Formula; Theory; Remark; Dissociation energy at 0 K [eV]
gas-phase dissociation SeCl(OEt)⁺ → SeCl + OEt⁺ (rearranged); ωB97M-V//ωB97X-D3(BJ); not checked against measurements; -0.03